Simulation summary

## reaction Ru(PhEt)(chd)* → Ru(chd)* + PhEt* on Ru(10-15) precovered with 5.9 O per nm², 1.69 nm² cell, PhEt: ethylbenzene, chd: 1,3-cyclohexadiene
optB88-vdW//rev-vdW-DF2 results
remark: the same calculation in rev-vdW-DF2 missed its lab check on clean surfaces' barriers; the layer rearranges into a higher form than its reference, and a lower one may exist; the search may have missed a lower arrangement of the layer; the clean surface's value is doubtful; the top lies below the separated reactants or products
transition-state energy relative to that on the clean surface, both referenced to the gas phase: 1.87 eV